Calculations on Hf3Zr2N5 (C2/m) with r²SCAN+rVV10 yield a density of electronic states g(E) within roughly 0.4 eV on either side of the Fermi level of 0.301 states/eV per atom.